DFT results

PBEsol on HSE06+D3(BJ) geometries run on amorphous HfO2 on monolayer WSe2, Se vacancy with added 2 H (charge -1; spin moment 1 μB; 2.0 Å into the monolayer WSe2 from the interface; nearest its centre are H at 0.9 Å, H at 0.9 Å and W at 2.3 Å) in a stack (remark: atoms' shifts narrowly missed their lab check; one small model of the interface) finished: defect-induced Hf 4f core-level binding-energy shift without final-state effects, for an individual atom 3.9 Å from the defect centre = -0.04 eV, initial-state O 1s core-level shift (CLS) in binding energy due to the defect for a single atom at 4.0 Å from its centre (lower in value of 2 inequivalent sites there) = -0.02 eV, initial-state ΔBE(O 1s) due to the defect (single atom, higher ΔBE of 2 site types 4.0 Å from defect center) = 0.05 eV, defect-induced initial-state W 4f binding-energy shift averaged over 3 atoms 4.0 Å from the defect center = -0.29 eV, initial-state contribution to the defect-induced Se 3d binding-energy shift ΔE_B, averaged over 2 atoms 4.5 Å from the defect center (algebraically lower of 2 distinct shifts at that distance) = -0.33 eV, initial-state ΔBE(Se 3d) due to the defect (single atom, higher ΔBE of 2 site types 4.5 Å from defect center) = -0.29 eV